NaPrMn2O6 [I4/mmm, No. 139] by r2SCAN (remark: 4f levels left out) => calculated Eg 1.14 eV